TiWB [Fmmm] / DFT (r2SCAN) / ħω_p (intraband, unscreened) 4.30 eV / minimum unscreened ħω_p over polarizations 3.32 eV / energy of the lowest plasmon mode 22.91 eV / solar absorptivity of the opaque material 44 % / daylight transmission at 10 nm thickness 18 % / hyperbolic window width 0.00 eV
Zr2VN2 [C2/m] / DFT (r2SCAN) / ħω_p (intraband, unscreened) 3.48 eV / minimum unscreened ħω_p over polarizations 2.25 eV / energy of the lowest plasmon mode 15.54 eV / solar absorptivity of the opaque material 45 % / daylight transmission at 10 nm thickness 24 % / hyperbolic window width 0.00 eV
La3RhAl3Si2 [P-62m, no. 189] / DFT (r2SCAN) / ħω_p (intraband, unscreened) 2.56 eV / minimum unscreened ħω_p over polarizations 2.31 eV / energy of the lowest plasmon mode 13.93 eV / solar absorptivity of the opaque material 48 % / daylight transmission at 10 nm thickness 18 % / hyperbolic window width 0.00 eV
Ti2Pd8Ge [Immm, no. 71] / DFT (r2SCAN) / ħω_p (intraband, unscreened) 2.42 eV / minimum unscreened ħω_p over polarizations 1.64 eV / energy of the lowest plasmon mode 22.62 eV / solar absorptivity of the opaque material 41 % / daylight transmission at 10 nm thickness 13 % / hyperbolic window width 0.00 eV
Mg4ZnSn [R-3m, no. 166] / DFT (r2SCAN) / ħω_p (intraband, unscreened) 5.25 eV / energy of the lowest plasmon mode 11.59 eV / solar absorptivity of the opaque material 40 % / daylight transmission at 10 nm thickness 29 % / hyperbolic window width 0.00 eV / interband ε2 averaged over 800–2500 nm 23
Sc4Ir2PdGa [R-3m, no. 166] / DFT (r2SCAN) / ħω_p (intraband, unscreened) 4.86 eV / minimum unscreened ħω_p over polarizations 4.47 eV / energy of the lowest plasmon mode 13.36 eV / −Re(ε)/Im(ε) at a wavelength of 633 nm 0.21 / solar absorptivity of the opaque material 43 % / daylight transmission at 10 nm thickness 46 %
Sc5Zn2Sn [I4/mcm, no. 140] / DFT (r2SCAN) / ħω_p (intraband, unscreened) 1.87 eV / minimum unscreened ħω_p over polarizations 1.48 eV / energy of the lowest plasmon mode 13.76 eV / −Re(ε)/Im(ε) at a wavelength of 633 nm 0.20 / solar absorptivity of the opaque material 45 % / daylight transmission at 10 nm thickness 40 %
YNi2P2 [I4/mmm, no. 139] / DFT (r2SCAN) / ħω_p (intraband, unscreened) 4.25 eV / minimum unscreened ħω_p over polarizations 4.04 eV / energy of the lowest plasmon mode 18.47 eV / solar absorptivity of the opaque material 48 % / daylight transmission at 10 nm thickness 32 % / hyperbolic window width 0.00 eV
V4AlSn [Cmmm, no. 65] / DFT (r2SCAN) / ħω_p (intraband, unscreened) 2.06 eV / minimum unscreened ħω_p over polarizations 0.68 eV / energy of the lowest plasmon mode 17.87 eV / solar absorptivity of the opaque material 48 % / daylight transmission at 10 nm thickness 16 % / hyperbolic window width 0.00 eV
Cu6Zn8Ga [R-3, no. 148] / DFT (r2SCAN) / ħω_p (intraband, unscreened) 7.06 eV / minimum unscreened ħω_p over polarizations 6.69 eV / energy of the lowest plasmon mode 13.24 eV / −Re(ε)/Im(ε) at a wavelength of 633 nm 0.77 / solar absorptivity of the opaque material 25 % / daylight transmission at 10 nm thickness 28 %
Y3Rh5Ga2 [P4/mbm, no. 127] / DFT (r2SCAN) / ħω_p (intraband, unscreened) 4.04 eV / minimum unscreened ħω_p over polarizations 3.22 eV / energy of the lowest plasmon mode 12.49 eV / −Re(ε)/Im(ε) at a wavelength of 633 nm 0.20 / solar absorptivity of the opaque material 41 % / daylight transmission at 10 nm thickness 33 %
Sc6Ag5Zn [Immm, no. 71] / DFT (r2SCAN) / ħω_p (intraband, unscreened) 4.50 eV / minimum unscreened ħω_p over polarizations 4.38 eV / energy of the lowest plasmon mode 11.37 eV / −Re(ε)/Im(ε) at a wavelength of 633 nm 0.23 / solar absorptivity of the opaque material 43 % / daylight transmission at 10 nm thickness 48 %